| formula | space group | theory | dip position in the reflection spectrum [nm] | reflectance at the local minimum of the reflection spectrum [%] |
|---|---|---|---|---|
| Mg4AuGe | P4/mmm | DFT-r2SCAN | 560 | 37 |
| NbCuZnAl | Pmmm | DFT-r2SCAN | 660 | 39 |
| BaInGe2 | Pnma | DFT-r2SCAN | 410 | 51 |
| Y4Bi3P | Cmmm | r2SCAN+rVV10 | 510 | 35 |
| SrGa2Al2 | I4/mmm | DFT-r2SCAN | 720 | 47 |
| Ti2Pd9Zn | P4/mmm | DFT-r2SCAN | 510 | 59 |
| La6CuGa5 | Cmmm | DFT-r2SCAN | 620 | 58 |
| GaZr5S8 | C2/m | DFT-r2SCAN | 570 | 20 |
| SrPdBi | Pnma | r2SCAN+rVV10 | 660 | 29 |
| MgZrNiRh | F-43m | DFT-r2SCAN | 700 | 35 |
| Mg3Ir3Cu2B | P-62m | DFT-r2SCAN | 470 | 46 |
| LaTa2Ru3 | P4/mmm | DFT-r2SCAN | 490 | 52 |
| Y3ScIr4 | P4/mmm | DFT-r2SCAN | 410 | 31 |
| LaAuAl4Si2 | R-3m | DFT-r2SCAN | 420 | 46 |
| DyB2C2 | P4/mbm | DFT-r2SCAN | 440 | 20 |
| CeNi2Ge2 | I4/mmm | DFT-r2SCAN | 500 | 35 |
| V3Ru | Immm | DFT-r2SCAN | 480 | 57 |
| Tl2F5 | C2/c | DFT-r2SCAN | 540 | 0.0 |
| Zr2Se | P4/nmm | DFT-r2SCAN | 390 | 37 |
| LaPd4Bi | F-43m | DFT-r2SCAN | 570 | 49 |
| Sr2AuZn3Sn4 | P-4m2 | DFT-r2SCAN | 720 | 50 |
| ScTiRuIr | F-43m | DFT-r2SCAN | 460 | 49 |
| LaY5Te6 | C2/m | r2SCAN+rVV10 | 470 | 9 |
| Ti2MnCoPt2Ga2 | P-4m2 | DFT-r2SCAN | 620 | 47 |